DFT results

At the RPBE level, P substituting on the W site at the (211) twin interface in C11b-type WSi2 (area per solute atom of 0.85 nm²) (remark: not checked against measurements; the solute relaxes over 1 Å off that site) shows a segregation energy from a substitutional site in bulk WSi2 (negative if bound) (most stable site) of -2.18 eV.
At the DFT (PBEsol) level, Al substituting for W at the coincidence interface of tetragonal WSi2(110) with Ti-terminated TiN(111) (Γ = 1/0.71 atoms/nm², 4:9 interface supercell, twisted by 0.2°, TiN lattice strained 1.2% and 0.4%) (remark: not checked against measurements; an idealized interface, with no sites tried inside the TiN) shows a segregation energy from a substitutional site in bulk WSi2 (negative if bound) (most stable site) of -2.32 eV.
According to r2SCAN meta-GGA, antimony on Si sites in the tetragonal WSi2(110) / Ta-terminated WC-type TaN(0001) coincidence interface (Γ = 1/0.71 atoms/nm², 4:9 interface supercell, twisted by 0.2°, TaN lattice strained 3.1% and 2.3%) (remark: not checked against measurements; an idealized interface, with no sites tried inside the TaN) has a segregation energy from a substitutional site in bulk WSi2 (negative if bound) (most stable site) of -0.60 eV.